* BF3 on Pt(111): rev-vdW-DF2 (remark: this method missed its lab check on binding energies) adsorption free energy in the harmonic approximation at 200 °C and 10 Pa 0.83 eV, adsorption free energy in the harmonic approximation at 300 °C and 10 Pa 1.03 eV, adsorption free energy in the harmonic approximation at 400 °C and 10 Pa 1.22 eV
* Al(iPrNC(CH3)NiPr)I2 on Al-terminated Ni2Al3(10-11), iPr-amd: N,N'-diisopropylacetamidinate: rev-vdW-DF2 (remark: this method missed its lab check on binding energies; some starts fell apart, so it may be short-lived) adsorption free energy in the harmonic approximation at 200 °C and 10 Pa -0.55 eV, adsorption free energy in the harmonic approximation at 300 °C and 10 Pa -0.21 eV, adsorption free energy in the harmonic approximation at 400 °C and 10 Pa 0.13 eV
* SiF3CH3 on the mixed silicon/titanium-terminated Ti5Si3 (0001) surface: r2SCAN+rVV10//rev-vdW-DF2 (remark: the same calculation in rev-vdW-DF2 missed its lab check on binding energies; run without spin, with rev-vdW-DF2's change with spin added; the program warned about an electronic state) adsorption free energy in the harmonic approximation at 200 °C and 10 Pa -0.24 eV, adsorption free energy in the harmonic approximation at 300 °C and 10 Pa 0.02 eV, adsorption free energy in the harmonic approximation at 400 °C and 10 Pa 0.27 eV
* AlH(CH3)2 adsorbed on Al/Cu-terminated η2-CuAl (001) (b < c < a axis convention): optB88-vdW//rev-vdW-DF2 (remark: the same calculation in rev-vdW-DF2 missed its lab check on binding energies) adsorption free energy in the harmonic approximation at 200 °C and 10 Pa -0.35 eV, adsorption free energy in the harmonic approximation at 300 °C and 10 Pa -0.07 eV, adsorption free energy in the harmonic approximation at 400 °C and 10 Pa 0.21 eV
* MoOBr* on Si-terminated Mo5Si3(110): rev-vdW-DF2 (remark: this method missed its lab check on binding energies) adsorption free energy in the harmonic approximation at 200 °C and 10 Pa -3.64 eV, adsorption free energy in the harmonic approximation at 300 °C and 10 Pa -3.34 eV, adsorption free energy in the harmonic approximation at 400 °C and 10 Pa -3.04 eV
* CHCOH on the mixed aluminum/ruthenium-terminated RuAl (110) surface: rev-vdW-DF2 (remark: this method missed its lab check on binding energies) adsorption free energy in the harmonic approximation at 200 °C and 10 Pa -2.04 eV, adsorption free energy in the harmonic approximation at 300 °C and 10 Pa -1.76 eV, adsorption free energy in the harmonic approximation at 400 °C and 10 Pa -1.48 eV
* PH3 on Rh(100): r2SCAN+rVV10//rev-vdW-DF2 (remark: the same calculation in rev-vdW-DF2 missed its lab check on binding energies) adsorption free energy in the harmonic approximation at 200 °C and 10 Pa -0.88 eV, adsorption free energy in the harmonic approximation at 300 °C and 10 Pa -0.66 eV, adsorption free energy in the harmonic approximation at 400 °C and 10 Pa -0.44 eV
* Si2H6–NiSi(010) adsorption system (nickel/silicon surface termination, Miller indices in the b < a < c setting): optB88-vdW//rev-vdW-DF2 (remark: the same calculation in rev-vdW-DF2 missed its lab check on binding energies; an adsorbate has partly split) adsorption free energy in the harmonic approximation at 200 °C and 10 Pa -0.06 eV, adsorption free energy in the harmonic approximation at 300 °C and 10 Pa 0.21 eV, adsorption free energy in the harmonic approximation at 400 °C and 10 Pa 0.48 eV